Simulation summary

[r2SCAN] Pt5Cd (Cmmm): V/N = 15.9 Å3/atom
[MACE-MPA-0 (machine-learned potential)] rhombohedral NaTmSe₂ (R-3m): V/N = 25.5 Å3/atom
[r2SCAN+rVV10] Fe2Pt2NiAuCu2 (P-4m2), 2 + 2 superlattice: theoretical electronic band gap = 0.00 eV
[PBEsol] rhombohedral Au₂NiRhO₄ (R-3m), superlattice period 1 + 1: density of states within about 0.4 eV of the Fermi energy = 0.378 states/eV per atom, spin polarization near the Fermi level = 31.37 %
[LAK] CrSCl, 2D form (remark: doubtful): E_vac − E_CBM = 4.88 eV
[r2SCAN+SOC] trigonal YLu (P-3m1), superlattice period 4 + 4: formation enthalpy = 0.01 eV per atom
[PBEsol] Al3SbTe2 (I4/mmm): V/N = 23.7 Å3/atom
[r2SCAN] tetragonal Cd₂HfAlPd₄ (P4/nmm), superlattice period 2 + 2: density of states within about 0.4 eV of the Fermi energy = 0.436 states/eV per atom
[PBEsol] cubic Mo₆RhGa (Pm-3): V/N = 14.9 Å3/atom
[HSE06] hexagonal BaSrO₂ (P-6m2), superlattice period 1 + 1: bulk elastic modulus = 81 GPa
[PBEsol] monoclinic La₂FeRuGe₂ (P2₁/m), superlattice period 2 + 2: bulk elastic modulus = 77 GPa
[r2SCAN] tetragonal Zr₂Si (I4/mcm): density of states within about 0.4 eV of the Fermi energy = 0.523 states/eV per atom
[r2SCAN] Nb2Te2Se (C2/m): formation enthalpy = -0.69 eV per atom
[HSE06] triclinic Sr₃Ca₃SeTeS₄ (P1), superlattice period 1 + 1: theoretical electronic band gap = 2.93 eV
[r2SCAN] NbIr3 (P63/mmc): formation enthalpy = -0.69 eV per atom
[PET-MAD-S 1.6 (machine-learned potential)] LaPdAlGa (Amm2), 1 + 1 superlattice: bulk elastic modulus = 71 GPa